First-principles data

Sc3In2Al3N8 (#8), biaxial ε∥ = +0.75%, (010) plane | PET-OMat-S (machine-learned potential) | volume: 10.9 Å³ per atom
GaAl2N3 (#156), biaxial ε∥ = +3%, (0001) plane | PBE | lattice constant a: 3.241 Å | lattice constant c: 7.628 Å | density: 3.965 g/cm³ | mean distance to the nearest neighbour: 1.928 Å | shortest distance from Al to its first shell of neighbours: 1.901 Å | longest distance from Al to its first shell of neighbours: 1.962 Å
NbMo3S8 (#187), uniaxial strain ∥ [0001]: +0.75% | PBE+D3(BJ) | volume: 17.7 Å³ per atom
W2Mo2SSe7 (#156), biaxial ε∥ = -1.6%, (0001) plane | GFN1-xTB (tight binding) | hole mass (harmonic mean over directions): 1.189 m_e | energy relative to the unstrained cell: 5.665 meV/atom | mean in-plane stress, positive in tension: -3.056 GPa
SiP2O7 (P63/m), +2% biaxial strain in the (0001) plane, other dimensions held | LDA | computed band gap: 5.76 eV
Ti2Si3C5 (#160), biaxial ε∥ = +1.2%, (0001) plane | PBEsol | energy relative to the unstrained cell: 4.151 meV/atom | mean in-plane stress, positive in tension: 4.874 GPa
Ga3As2N, sheet, on the lattice of Ga3P2N | PBE | computed band gap: 0.53 eV
Ag3NbSe4 (#215) | PBE | energy of formation: -0.45 eV per atom